Calculated properties

transition-state theory on rev-vdW-DF2//r2SCAN+rVV10 run on dried a-SiO2 with strained, exposed Si sites and 1.4 free OH/nm², reaction [C4H9S]* + MoO2Cl2 → Cl* + [C4H9S]MoO2Cl at a full inhibitor layer of butanethiol (bound by BuSH → C4H9S* + H*; 0.7 per nm²), 1.45 nm² periodic slab, gas held at 10 Pa (remark: not checked against measurements; one patch of a glass that a learned potential made; the slab has a lower form; with estimated vibrations) finished: log10 of the net rate per site in s⁻¹ at 250 °C, for this reaction in the absence of competing ones = -5.6, log10 of the net rate per site in s⁻¹ at 400 °C, for this reaction in the absence of competing ones = -4.5, log10 of the net rate per site in s⁻¹ at 550 °C, for this reaction in the absence of competing ones = -3.8